Calculated properties

Al₂AsP [P4̄m2] / vdW-DF-cx / volume: 22.1 Å³ per atom
TiHfGe₂Si₂ [F222], Sn at the Si position, dopant: Sn, 8.33% / GGA-PBE / lattice constant a: 5.072 Å / lattice constant b: 8.701 Å / lattice constant c: 8.951 Å / mean distance from the doped site to its 10 nearest neighbours: 2.895 Å / change in volume per atom: 1.864 %
Na6SiTe [P-6m2], (11-20) surface, 13.3 Å film / GGA-PBE / surface energy: 0.25 J/m²
GeSb₂Se₂Te₂ [R3m], freestanding sheet, number of layers: 2 / HSE (remark: doubtful) / work function: 6.34 eV
(112̄0) L11 NiCu surface, film thickness 7.4 Å / r²SCAN / work function: 4.49 eV
(100) ZnMgO₂ surface [Pmn2₁], film thickness 6.6 Å / GGA-PBE / surface energy: 1.09 J/m²
(110) PbInPtNa surface [F4̄3m], film thickness 9.7 Å / DFT-LDA (remark: doubtful: it includes the strain energy of another functional's geometry) / surface energy: 0.34 J/m²
Hg₃Cd₃STe₅ [Cm], neutral vacant Te site (site 3 of 5), 36-atom supercell / r²SCAN / mean outward shift of the defect site's first shell of neighbours: -0.188 Å / largest shift of a host atom: 1.830 Å